r2SCAN with half a core hole run on amorphous InGaZnO_x (In/Ga/Zn molar ratio 1/3/6), O atom (of those within 4 Å) whose 1s level changes most at an O vacancy (charge 0) (remark: such values missed their lab check; a learned potential made the glass; some sites may ionize in a larger cell; some sites include a lasting rearrangement of the glass) finished: site-averaged O K-edge XANES centroid (17 sites, range 528–548 eV, broadening 1 eV, aligned to the experimental ZnO peak) = 538.83 eV, O K-edge absorption centroid (528–548 eV, 1 eV broadening, calibrated to the measured ZnO peak, minimum over 17 sites) = 538.50 eV, centre of gravity of the oxygen K-edge X-ray absorption from 528 to 548 eV, with 1 eV broadening and the energy scale set by the measured ZnO peak, largest of 17 site values = 539.34 eV, 1σ spread of the O K-edge absorption centroid over 17 sites = 0.25 eV, O K-edge XAS centroid (528–548 eV, 1 eV broadening, calibrated to the measured ZnO peak), averaged over the 3 sites bonded to 2 Ga and 1 Zn = 539.04 eV, O K-edge XAS centroid (528–548 eV, 1 eV broadening, calibrated to the measured ZnO peak), averaged over the 6 sites bonded to 1 Ga and 3 Zn = 538.91 eV
r2SCAN with a full core hole run on amorphous InGaZnO_x (In/Ga/Zn molar ratio 3/1/1), O atom (of those within 4 Å) whose 1s level changes most at an O vacancy (charge +2) (remark: such values missed their lab check; a learned potential made the glass; some sites aren't minima in HSE06; some sites include a lasting rearrangement of the glass) finished: site-averaged O K-edge XANES centroid (16 sites, range 528–548 eV, broadening 1 eV, aligned to the experimental ZnO peak) = 538.39 eV, O K-edge absorption centroid (528–548 eV, 1 eV broadening, calibrated to the measured ZnO peak, minimum over 16 sites) = 537.80 eV, centre of gravity of the oxygen K-edge X-ray absorption from 528 to 548 eV, with 1 eV broadening and the energy scale set by the measured ZnO peak, largest of 16 site values = 538.86 eV, 1σ spread of the O K-edge absorption centroid over 16 sites = 0.26 eV, O K-edge XAS centroid (528–548 eV, 1 eV broadening, calibrated to the measured ZnO peak), averaged over the 3 sites bonded to 2 In and 1 Ga = 538.28 eV, O K-edge XAS centroid (528–548 eV, 1 eV broadening, calibrated to the measured ZnO peak, averaged over the 3 O sites bonded to 3 In) = 538.08 eV
r2SCAN with a full core hole run on amorphous InGaZnO_x (In/Ga/Zn molar ratio 1/1/4), hydroxyl's O at interstitial H (charge +1) (remark: such values missed their lab check; a learned potential made the glass; some sites include a lasting rearrangement of the glass) finished: O K-edge XAS centroid (528–548 eV, 1 eV broadening, calibrated to the measured ZnO peak), averaged over the 4 sites bonded to 1 In and 2 Zn = 539.51 eV, O K-edge XAS centroid (528–548 eV, 1 eV broadening, calibrated to the measured ZnO peak, averaged over the 3 O sites bonded to 3 Zn) = 539.44 eV, mean shift of the O K-edge absorption onset relative to the same atom in the defect-free structure (15 sites) = 1.76 eV, shift in the O K-edge onset energy relative to the same atom in the defect-free structure, lowest value among 15 sites = 1.24 eV, defect-induced shift of the O K-edge XAS onset for the same atom (highest of 15 sites) = 2.39 eV, standard deviation (1σ) of the O K-edge absorption onset shift over 15 sites = 0.30 eV
LAK with a full core hole on r2SCAN geometries run on amorphous In-Ga-Zn oxide (In:Ga:Zn = 1:2:1), O atom (of those within 4 Å) whose 1s level changes most at an O vacancy (charge 0) (remark: such values missed their lab check; a learned potential made the glass; some sites include a lasting rearrangement of the glass) finished: site-averaged O K-edge XANES centroid (16 sites, range 528–548 eV, broadening 1 eV, aligned to the experimental ZnO peak) = 538.59 eV, O K-edge absorption centroid (528–548 eV, 1 eV broadening, calibrated to the measured ZnO peak, minimum over 16 sites) = 537.98 eV, centre of gravity of the oxygen K-edge X-ray absorption from 528 to 548 eV, with 1 eV broadening and the energy scale set by the measured ZnO peak, largest of 16 site values = 538.99 eV, 1σ spread of the O K-edge absorption centroid over 16 sites = 0.26 eV, O K-edge XAS centroid (528–548 eV, 1 eV broadening, calibrated to the measured ZnO peak), averaged over the 4 sites bonded to 2 Ga and 1 Zn = 538.79 eV, O K-edge XAS centroid (528–548 eV, 1 eV broadening, calibrated to the measured ZnO peak, averaged over the 4 O sites bonded to 1 In, 1 Ga and 1 Zn) = 538.56 eV
r2SCAN with a full core hole run on amorphous In-Ga-Zn oxide (In:Ga:Zn = 5:1:3), O atom (of those within 4 Å) whose 1s level changes most at an O vacancy (charge 0) (remark: such values missed their lab check; a learned potential made the glass; some sites may ionize in a larger cell; some sites aren't minima in HSE06) finished: centre of gravity of the oxygen K-edge X-ray absorption from 528 to 548 eV, with 1 eV broadening and the energy scale set by the measured ZnO peak, largest of 15 site values = 538.86 eV, 1σ spread of the O K-edge absorption centroid over 15 sites = 0.27 eV, mean shift of the O K-edge absorption onset relative to the same atom in the defect-free structure (15 sites) = -0.33 eV, shift in the O K-edge onset energy relative to the same atom in the defect-free structure, lowest value among 15 sites = -1.09 eV, defect-induced shift of the O K-edge XAS onset for the same atom (highest of 15 sites) = 0.17 eV, standard deviation (1σ) of the O K-edge absorption onset shift over 15 sites = 0.31 eV
r2SCAN with a full core hole run on amorphous In-Ga-Zn oxide (In:Ga:Zn = 4:1:1), O atom (of those within 4 Å) whose 1s level changes most at an O vacancy (charge 0) (remark: such values missed their lab check; a learned potential made the glass; some sites may ionize in a larger cell; some sites aren't minima in HSE06; some sites include a lasting rearrangement of the glass) finished: centre of gravity of the oxygen K-edge X-ray absorption from 528 to 548 eV, with 1 eV broadening and the energy scale set by the measured ZnO peak, largest of 12 site values = 538.81 eV, 1σ spread of the O K-edge absorption centroid over 12 sites = 0.22 eV, mean shift of the O K-edge absorption onset relative to the same atom in the defect-free structure (12 sites) = -0.24 eV, shift in the O K-edge onset energy relative to the same atom in the defect-free structure, lowest value among 12 sites = -0.73 eV, defect-induced shift of the O K-edge XAS onset for the same atom (highest of 12 sites) = 0.18 eV, standard deviation (1σ) of the O K-edge absorption onset shift over 12 sites = 0.25 eV
LAK with a full core hole on r2SCAN geometries run on amorphous InGaZnO4 of low density (5.53 g/cm³), O atom (of those within 4 Å) whose 1s level changes most at an O vacancy (charge 0) (remark: such values missed their lab check; a learned potential made the glass; some sites may ionize in a larger cell; some sites include a lasting rearrangement of the glass) finished: site-averaged O K-edge XANES centroid (16 sites, range 528–548 eV, broadening 1 eV, aligned to the experimental ZnO peak) = 538.56 eV, O K-edge absorption centroid (528–548 eV, 1 eV broadening, calibrated to the measured ZnO peak, minimum over 16 sites) = 538.22 eV, centre of gravity of the oxygen K-edge X-ray absorption from 528 to 548 eV, with 1 eV broadening and the energy scale set by the measured ZnO peak, largest of 16 site values = 538.98 eV, 1σ spread of the O K-edge absorption centroid over 16 sites = 0.24 eV, O K-edge XAS centroid (528–548 eV, 1 eV broadening, calibrated to the measured ZnO peak), averaged over the 3 sites bonded to 2 Ga and 1 Zn = 538.68 eV, O K-edge XAS centroid (528–548 eV, 1 eV broadening, calibrated to the measured ZnO peak, averaged over the 5 O sites bonded to 1 In, 1 Ga and 1 Zn) = 538.63 eV
LAK with a full core hole on r2SCAN geometries run on amorphous In-Ga-Zn oxide (In:Ga:Zn = 3:1:2), random O atom, defect-free (remark: such values missed their lab check; a learned potential made the glass) finished: site-averaged O K-edge XANES centroid (32 sites, range 528–548 eV, broadening 1 eV, aligned to the experimental ZnO peak) = 538.40 eV, O K-edge absorption centroid (528–548 eV, 1 eV broadening, calibrated to the measured ZnO peak, minimum over 32 sites) = 538.06 eV, centre of gravity of the oxygen K-edge X-ray absorption from 528 to 548 eV, with 1 eV broadening and the energy scale set by the measured ZnO peak, largest of 32 site values = 538.98 eV, 1σ spread of the O K-edge absorption centroid over 32 sites = 0.22 eV, O K-edge XAS centroid (528–548 eV, 1 eV broadening, calibrated to the measured ZnO peak, averaged over the 4 O sites bonded to 3 In) = 538.37 eV, O K-edge XAS centroid (528–548 eV, 1 eV broadening, calibrated to the measured ZnO peak), averaged over the 8 sites bonded to 3 In and 1 Zn = 538.31 eV